Calculated properties

| compound | symmetry | system | functional | remark | effective mass of electrons [mₑ] |
|---|---|---|---|---|---|
| MnI₂ | No. 12 | under uniaxial strain of +3.6% in the [010] direction, other dimensions fixed | rev-vdW-DF2 | doubtful | 1.55 |
| Ge₃TiO₈ | No. 12 | with the lattice vectors of Ge₃SiO₈ | r2SCAN meta-GGA | - | 1.52 |
| KLiH2S2 | P-4m2 | at 8 GPa | r2SCAN meta-GGA | - | 0.34 |
| Hf₂ZrSnO₈ | No. 65 | - | DFT (PBE) | - | 0.60 |
| La2SO6 | C2/c | +0.8% biaxial strain in the (010) plane | DFT (PBE) | - | 2.12 |
| Mg6HgTe7 | R3m | on the lattice of Cd6HgTe7 | DFT-LDA | - | 0.12 |
| MgCd2HgSe4 | Pmm2 | +3% uniaxial strain along [010] | DFT (PBE) | - | 0.06 |
| LiYPCl | No. 160 | (0001) biaxial strain, ε_∥ = +2.25%, ε_⊥ = 0 | DFT-LDA | - | 0.86 |
| Ge₂CO₆ | No. 21 | with the lattice vectors of Si₂CO₆ | DFT (PBE) | - | 0.53 |
| ilmenite NiTiO₃ | - | +1.2% [11̄00] uniaxial strain | DFT (PBE) | doubtful | 2.50 |
| Mg₃Zn₄S₂Se₅ | No. 160 | - | DFT (PBE) | - | 0.15 |
| HfZrO4 | Pmma | - | DFT (PBEsol) | - | 0.84 |